Simulation summary

ScZrZn<sub>2</sub>(1 1 0) surface (Fm-3m), 4.7 Å slab by HSE06 (remark: doubtful: it includes the strain energy of another functional's geometry) → surface energy 1.44 J/m²
TaMoCN (P3m1), neutral carbon-on-nitrogen antisite defect (next to 6 Ta), relative to the pure elements, supercell of 32 atoms by r2SCAN → formation energy 1.89 eV